Calculated properties

| Compound | Space group | Functional | Result |
|---|---|---|---|
| strontium palladium copper boride (SrPd₃CuB) | P6/mmm, hexagonal | r2SCAN meta-GGA | interband ε2 at 3 eV 9.1; interband ε2 at 5 eV 5.1 |
| intermetallic La₃Ag | P4/mmm, tetragonal | r2SCAN meta-GGA | interband ε2 at 3 eV 8.4; interband ε2 at 5 eV 3.9 |
| rhodium indium arsenide (Rh₄InAs₃) | Imm2, orthorhombic | r2SCAN meta-GGA | interband ε2 at 0.5 eV 16; interband ε2 at 0.75 eV 33; interband ε2 at 1 eV 44; interband ε2 at 1.25 eV 29; interband ε2 at 1.5 eV 22; interband ε2 at 2 eV 21 |
| intermetallic Hf₅Nb | P6̄2m, hexagonal | r2SCAN meta-GGA | interband ε2 at 3 eV 17; interband ε2 at 5 eV 7.5 |
| HfNiAu | Cmcm | r2SCAN meta-GGA | interband ε2 at 0.5 eV 3.6; interband ε2 at 0.75 eV 5.1; interband ε2 at 1 eV 13; interband ε2 at 1.25 eV 12; interband ε2 at 1.5 eV 11; interband ε2 at 2 eV 12 |
| TiTa6Nb5 | Immm | r2SCAN meta-GGA | interband ε2 at 3 eV 17; interband ε2 at 5 eV 20 |
| lanthanum platinum germanide (LaPt₂Ge) | Pnma, orthorhombic | r2SCAN meta-GGA | interband ε2 at 3 eV 15; interband ε2 at 5 eV 9.1 |
| intermetallic WMo₂Cr | F4̄3m, cubic | r2SCAN meta-GGA | interband ε2 at 3 eV 25; interband ε2 at 5 eV 19 |
| yttrium nickel germanide (Y₃Ni₂Ge₄) | C2/m, monoclinic | r2SCAN meta-GGA | interband ε2 at 3 eV 15; interband ε2 at 5 eV 10 |
| zirconium rhodium silicide (Zr₃Rh₅Si₂) | P4/mbm, tetragonal | r2SCAN meta-GGA | interband ε2 at 3 eV 17; interband ε2 at 5 eV 11 |
| intermetallic Mg₃Ga₂Al₂ | Immm, orthorhombic | r2SCAN meta-GGA | interband ε2 at 3 eV 11; interband ε2 at 5 eV 2.0 |
| intermetallic RuAuAl₂ | P4/mmm, tetragonal | r2SCAN meta-GGA | interband ε2 at 0.5 eV 19; interband ε2 at 0.75 eV 21; interband ε2 at 1 eV 32; interband ε2 at 1.25 eV 23; interband ε2 at 1.5 eV 15; interband ε2 at 2 eV 13 |
| Nb5Zn | P4/mmm | r2SCAN meta-GGA | interband ε2 at 0.5 eV 94; interband ε2 at 0.75 eV 69; interband ε2 at 1 eV 51; interband ε2 at 1.25 eV 43; interband ε2 at 1.5 eV 38; interband ε2 at 2 eV 25 |
| intermetallic Sr₃Cu₂In₄ | C2/m, monoclinic | r2SCAN meta-GGA | interband ε2 at 3 eV 8.8; interband ε2 at 5 eV 3.9 |
| intermetallic TaGa₃ | Imm2, orthorhombic | r2SCAN meta-GGA | interband ε2 at 3 eV 27; interband ε2 at 5 eV 15 |
| LaNiAsN | P4/nmm | r2SCAN meta-GGA | interband ε2 at 0.5 eV 11; interband ε2 at 0.75 eV 15; interband ε2 at 1 eV 7.7; interband ε2 at 1.25 eV 6.1; interband ε2 at 1.5 eV 6.6; interband ε2 at 2 eV 6.2 |